[r2SCAN+rVV10] H-covered Ge(001)-2×1, reaction GeH4(g) + H* → GeH3* + H2(g) (exchange with a surface group; the molecule's Ge atom gives one of its own H atoms to the leaving group, and takes the surface's) at a surface Sn atom next to Ge, 2.56 nm² cell (remark: the path's product lies well above the lowest): length of the new Ge-Sn bond in the product = 2.85 Å, length of the new Ge-H bond in the product = 1.59 Å